rev-vdW-DF2 predicts that Si2H6 adsorbed on Ru(0001) precovered with 3.1 Me-amd per nm² (1.59 nm² cell, Me-amd: N,N'-dimethylacetamidinate) (remark: an adsorbed state may be short-lived; only a state on top of the layer, and a chemisorbed one may have been missed; it may split as it lands) has a longest Si-H bond length within the adsorbate of 1.50 Å and a Si-Si bond length within the adsorbate of 2.34 Å.